Calculations on Ag3 Ti1 (P6<sub>3</sub>/mmc, no. 194) with SevenNet-l3i5 (machine-learned potential) yield a polycrystalline shear modulus in the Voigt-Reuss-Hill approximation of 25.44 GPa, a VRH-averaged elastic modulus E of 70.58 GPa, a C<sub>11</sub> of 133.3 GPa, a C<sub>12</sub> of 94.52 GPa, a C<sub>13</sub> of 77.82 GPa and a C<sub>33</sub> of 172.7 GPa. Calculations on Sr2Rh3Zn (R-3m) with PET-MAD-S 1.6 (machine-learned potential) yield a polycrystalline shear modulus in the Voigt-Reuss-Hill approximation of 37.67 GPa, a VRH-averaged elastic modulus E of 100.1 GPa, a C<sub>11</sub> of 158.5 GPa, a C<sub>12</sub> of 75.12 GPa, a C<sub>13</sub> of 63.00 GPa and a C<sub>33</sub> of 158.6 GPa. Calculations on B2 Ca1 Ge1 O6 (R-3, no. 148) with GGA-PBEsol yield a polycrystalline shear modulus in the Voigt-Reuss-Hill approximation of 71.05 GPa, a VRH-averaged elastic modulus E of 181.8 GPa, a C<sub>11</sub> of 322.6 GPa, a C<sub>12</sub> of 96.28 GPa and a C<sub>13</sub> of 80.00 GPa. Calculations on In1 Rh7 (Fm-3m, no. 225) with PET-OMat-S (machine-learned potential) yield a polycrystalline shear modulus in the Voigt-Reuss-Hill approximation of 112.5 GPa, a VRH-averaged elastic modulus E of 288.4 GPa, a C<sub>11</sub> of 321.2 GPa, a C<sub>12</sub> of 169.6 GPa, a C<sub>44</sub> of 146.6 GPa and a VRH Poisson's ratio of 0.282. With PET-OMAD-S (machine-learned potential), we obtain for Ti2Pt (I4/mmm) a polycrystalline shear modulus in the Voigt-Reuss-Hill approximation of 72.52 GPa, a VRH-averaged elastic modulus E of 188.5 GPa, a C<sub>11</sub> of 219.4 GPa, a C<sub>12</sub> of 146.7 GPa, a C<sub>13</sub> of 111.9 GPa and a C<sub>33</sub> of 232.0 GPa. With SevenNet-0+D3(BJ) (machine-learned potential), we obtain for K1 Rb1 S1 (P4/nmm, no. 129) a polycrystalline shear modulus in the Voigt-Reuss-Hill approximation of 9.91 GPa, a VRH-averaged elastic modulus E of 25.38 GPa, a C<sub>11</sub> of 33.57 GPa, a C<sub>12</sub> of 11.97 GPa, a C<sub>13</sub> of 10.36 GPa and a C<sub>33</sub> of 41.50 GPa. Calculations on Al1 Ga1 O8 Ta2 (Cm, no. 8) with PET-MAD-S 1.6 (machine-learned potential) yield a polycrystalline shear modulus in the Voigt-Reuss-Hill approximation of 76.99 GPa, a VRH-averaged elastic modulus E of 203.7 GPa, a VRH Poisson's ratio of 0.323, a longitudinal sound velocity v<sub>l</sub> (polycrystalline) of 6.618 km s⁻¹, a polycrystalline transverse sound velocity of 3.386 km s⁻¹ and a Debye temperature from elastic constants of 492.1 K. With PET-OMat-S (machine-learned potential), we obtain for Mg2 P4 Pb1 Si1 (I-4, no. 82) a polycrystalline shear modulus in the Voigt-Reuss-Hill approximation of 28.60 GPa, a VRH-averaged elastic modulus E of 73.76 GPa, a C<sub>11</sub> of 85.89 GPa, a C<sub>12</sub> of 44.50 GPa, a C<sub>13</sub> of 46.98 GPa and a C<sub>33</sub> of 77.05 GPa. With MACE-MPA-0 (machine-learned potential), we obtain for Au2 Mo1 Nb2 (I4/mmm, no. 139) a polycrystalline shear modulus in the Voigt-Reuss-Hill approximation of 56.19 GPa, a VRH-averaged elastic modulus E of 150.7 GPa, a C<sub>11</sub> of 257.1 GPa, a C<sub>12</sub> of 138.8 GPa, a C<sub>13</sub> of 132.0 GPa and a C<sub>33</sub> of 158.4 GPa. With Stillinger-Weber (force field), we obtain for Cd2Zn2SeTe3 (Pmm2) a polycrystalline shear modulus in the Voigt-Reuss-Hill approximation of 22.43 GPa, a VRH-averaged elastic modulus E of 58.85 GPa, a VRH Poisson's ratio of 0.312, a longitudinal sound velocity v<sub>l</sub> (polycrystalline) of 3.773 km s⁻¹, a polycrystalline transverse sound velocity of 1.973 km s⁻¹ and a Debye temperature from elastic constants of 212.8 K. With PET-OMat-S (machine-learned potential), we obtain for PdPtBr6 (R-3) a polycrystalline shear modulus in the Voigt-Reuss-Hill approximation of 7.28 GPa, a VRH-averaged elastic modulus E of 19.81 GPa, a C<sub>11</sub> of 29.00 GPa, a C<sub>12</sub> of 13.80 GPa, a C<sub>13</sub> of 22.48 GPa and a C<sub>33</sub> of 56.08 GPa. Calculations on La2TlO4F (C2/m) with SevenNet-0 (machine-learned potential) yield a polycrystalline shear modulus in the Voigt-Reuss-Hill approximation of 34.20 GPa, a VRH-averaged elastic modulus E of 91.99 GPa, a VRH Poisson's ratio of 0.345, a longitudinal sound velocity v<sub>l</sub> (polycrystalline) of 4.316 km s⁻¹, a polycrystalline transverse sound velocity of 2.099 km s⁻¹ and a Debye temperature from elastic constants of 284.0 K. Calculations on Al1 Lu1 Zn1 (Imma, no. 74) with PET-OMAD-S (machine-learned potential) yield a polycrystalline shear modulus in the Voigt-Reuss-Hill approximation of 51.76 GPa, a VRH-averaged elastic modulus E of 128.3 GPa, a VRH Poisson's ratio of 0.239, a longitudinal sound velocity v<sub>l</sub> (polycrystalline) of 4.285 km s⁻¹, a polycrystalline transverse sound velocity of 2.508 km s⁻¹ and a Debye temperature from elastic constants of 316.0 K. With MACE-MPA-0 (machine-learned potential), we obtain for Li1 Na1 O4 S1 (I-4, no. 82) a polycrystalline shear modulus in the Voigt-Reuss-Hill approximation of 13.59 GPa, a VRH-averaged elastic modulus E of 36.33 GPa, a C<sub>11</sub> of 58.13 GPa, a C<sub>12</sub> of 27.42 GPa, a C<sub>13</sub> of 29.28 GPa and a C<sub>33</sub> of 47.29 GPa. Calculations on Cu1 Ni1 Zr4 (P4/mmm, no. 123) with MACE-MPA-0 (machine-learned potential) yield a polycrystalline shear modulus in the Voigt-Reuss-Hill approximation of 41.61 GPa, a VRH-averaged elastic modulus E of 111.7 GPa, a C<sub>11</sub> of 184.8 GPa, a C<sub>12</sub> of 80.88 GPa, a C<sub>13</sub> of 102.2 GPa and a C<sub>33</sub> of 131.8 GPa. With GGA-PBEsol, we obtain for N5 Sc4 Y1 (Immm, no. 71) a polycrystalline shear modulus in the Voigt-Reuss-Hill approximation of 152.3 GPa, a VRH-averaged elastic modulus E of 364.8 GPa, a VRH Poisson's ratio of 0.197, a longitudinal sound velocity v<sub>l</sub> (polycrystalline) of 9.218 km s⁻¹, a polycrystalline transverse sound velocity of 5.660 km s⁻¹ and a Debye temperature from elastic constants of 816.2 K. Calculations on NiAuBi2 (P-3m1) with GGA-PBEsol (remark: doubtful: differences from other cells or methods may come from unequal k-meshes, smearings or other settings) yield a polycrystalline shear modulus in the Voigt-Reuss-Hill approximation of 26.99 GPa, a VRH-averaged elastic modulus E of 73.99 GPa, a C<sub>11</sub> of 128.3 GPa, a C<sub>12</sub> of 82.32 GPa, a C<sub>13</sub> of 73.34 GPa and a C<sub>33</sub> of 144.5 GPa. With PET-OMAD-S (machine-learned potential), we obtain for NaAg3ZrSe4 (P-43m) a polycrystalline shear modulus in the Voigt-Reuss-Hill approximation of 8.36 GPa, a VRH-averaged elastic modulus E of 23.19 GPa, a C<sub>11</sub> of 55.24 GPa, a C<sub>12</sub> of 23.40 GPa, a C<sub>44</sub> of 5.27 GPa and a VRH Poisson's ratio of 0.386. With PET-OMat-S (machine-learned potential), we obtain for Ba1 C2 Co2 (I4/mmm, no. 139) a polycrystalline shear modulus in the Voigt-Reuss-Hill approximation of 80.67 GPa, a VRH-averaged elastic modulus E of 196.7 GPa, a C<sub>11</sub> of 279.1 GPa, a C<sub>12</sub> of 85.25 GPa, a C<sub>13</sub> of 40.46 GPa and a C<sub>33</sub> of 190.6 GPa. With GGA-PBEsol, we obtain for In2Ga2P3Bi (Cmm2) a polycrystalline shear modulus in the Voigt-Reuss-Hill approximation of 30.76 GPa, a VRH-averaged elastic modulus E of 78.95 GPa, a VRH Poisson's ratio of 0.283, a longitudinal sound velocity v<sub>l</sub> (polycrystalline) of 4.298 km s⁻¹, a polycrystalline transverse sound velocity of 2.364 km s⁻¹ and a Debye temperature from elastic constants of 267.2 K. With GGA-PBEsol, we obtain for Al1 O4 P1 (I-4, no. 82) a polycrystalline shear modulus in the Voigt-Reuss-Hill approximation of 21.17 GPa, a VRH-averaged elastic modulus E of 46.07 GPa, a C<sub>11</sub> of 64.30 GPa, a C<sub>12</sub> of -28.54 GPa and a C<sub>13</sub> of 12.17 GPa. Measurements on Al1 O4 P1 (berlinite, P3121) find a shear modulus of 33 GPa (single crystal, 298 K, isotropic average). Calculations on Al4 As1 Ga2 N5 (Cm, no. 8) with PET-OMat-S (machine-learned potential) yield a polycrystalline shear modulus in the Voigt-Reuss-Hill approximation of 79.28 GPa, a VRH-averaged elastic modulus E of 201.0 GPa, a VRH Poisson's ratio of 0.268, a Vickers hardness H<sub>V</sub> from an empirical formula of 11.97 GPa, a longitudinal sound velocity v<sub>l</sub> (polycrystalline) of 7.614 km s⁻¹ and a polycrystalline transverse sound velocity of 4.288 km s⁻¹. With PET-OMAD-S (machine-learned potential), we obtain for Al1 Cu1 Pt2 (P4/mmm, no. 123) a polycrystalline shear modulus in the Voigt-Reuss-Hill approximation of 84.87 GPa, a VRH-averaged elastic modulus E of 222.9 GPa, a C<sub>11</sub> of 306.1 GPa, a C<sub>12</sub> of 141.4 GPa, a C<sub>13</sub> of 159.4 GPa and a C<sub>33</sub> of 259.0 GPa. With rigid-ion Morse (force field), we obtain for Ca1 O4 Sc2 (P2<sub>1</sub>/m, no. 11) a polycrystalline shear modulus in the Voigt-Reuss-Hill approximation of 52.50 GPa, a VRH-averaged elastic modulus E of 138.6 GPa, a VRH Poisson's ratio of 0.320, a longitudinal sound velocity v<sub>l</sub> (polycrystalline) of 7.521 km s⁻¹, a polycrystalline transverse sound velocity of 3.867 km s⁻¹ and a Debye temperature from elastic constants of 546.8 K. With MACE-MPA-0 (machine-learned potential), we obtain for Ge1 Lu1 S1 (P4/nmm, no. 129) a polycrystalline shear modulus in the Voigt-Reuss-Hill approximation of 54.95 GPa, a VRH-averaged elastic modulus E of 137.3 GPa, a C<sub>11</sub> of 183.7 GPa, a C<sub>12</sub> of 72.80 GPa, a C<sub>13</sub> of 47.53 GPa and a C<sub>33</sub> of 133.7 GPa. Calculations on Cu1 Ir1 Rh1 Ti1 (Pmmm, no. 47) with PET-OMAD-S (machine-learned potential) yield a polycrystalline shear modulus in the Voigt-Reuss-Hill approximation of 105.8 GPa, a VRH-averaged elastic modulus E of 274.1 GPa, a VRH Poisson's ratio of 0.295, a longitudinal sound velocity v<sub>l</sub> (polycrystalline) of 5.359 km s⁻¹, a polycrystalline transverse sound velocity of 2.891 km s⁻¹ and a Debye temperature from elastic constants of 405.2 K. Calculations on Ti2 V1 Zn1 (P4/mmm, no. 123) with MACE-MPA-0 (machine-learned potential) yield a polycrystalline shear modulus in the Voigt-Reuss-Hill approximation of 45.99 GPa, a VRH-averaged elastic modulus E of 119.5 GPa, a C<sub>11</sub> of 140.2 GPa, a C<sub>12</sub> of 80.84 GPa, a C<sub>13</sub> of 73.73 GPa and a C<sub>33</sub> of 158.8 GPa. With PET-OMAD-S (machine-learned potential), we obtain for As3 Mg2 P1 Si2 (C2, no. 5) a polycrystalline shear modulus in the Voigt-Reuss-Hill approximation of 26.60 GPa, a VRH-averaged elastic modulus E of 69.98 GPa, a maximum zone-centre vibrational frequency of the computational cell of 450.8 cm^-1, a mixing enthalpy with respect to I-42d MgSiP<sub>2</sub> and I-42d MgSiAs<sub>2</sub> of 1.094 meV atom⁻¹, a VRH Poisson's ratio of 0.315 and a longitudinal sound velocity v<sub>l</sub> (polycrystalline) of 5.461 km s⁻¹. Calculations on Ag1 Ga1 S4 Zn2 (I-42m, no. 121) with PET-OMat-S (machine-learned potential) yield a polycrystalline shear modulus in the Voigt-Reuss-Hill approximation of 26.49 GPa, a VRH-averaged elastic modulus E of 69.97 GPa, a C<sub>11</sub> of 88.22 GPa, a C<sub>12</sub> of 55.70 GPa, a C<sub>13</sub> of 53.42 GPa and a C<sub>33</sub> of 84.39 GPa. Calculations on Cu1 La1 Se3 Sr1 (P2<sub>1</sub>/m, no. 11) with GGA-PBEsol yield a polycrystalline shear modulus in the Voigt-Reuss-Hill approximation of 25.00 GPa, a VRH-averaged elastic modulus E of 64.14 GPa, a VRH Poisson's ratio of 0.283, a longitudinal sound velocity v<sub>l</sub> (polycrystalline) of 3.873 km s⁻¹ and a polycrystalline transverse sound velocity of 2.131 km s⁻¹. With MACE-MPA-0+D3(BJ) (machine-learned potential), we obtain for ZrSe2Br2 (C2/m) a polycrystalline shear modulus in the Voigt-Reuss-Hill approximation of 16.32 GPa, a VRH-averaged elastic modulus E of 40.17 GPa and a VRH Poisson's ratio of 0.230. With HSE, we obtain for BaAgI5Br (P1) a polycrystalline shear modulus in the Voigt-Reuss-Hill approximation of 2.91 GPa, a VRH-averaged elastic modulus E of 7.62 GPa, a VRH Poisson's ratio of 0.308, a longitudinal sound velocity v<sub>l</sub> (polycrystalline) of 1.599 km s⁻¹, a polycrystalline transverse sound velocity of 0.842 km s⁻¹ and a Debye temperature from elastic constants of 76.85 K.